Task: estimate the hybrid DFT (HSE06) result for CCl$_2$ScY (space group R3m, #160).
Answer: calculated direct band gap 1.88 eV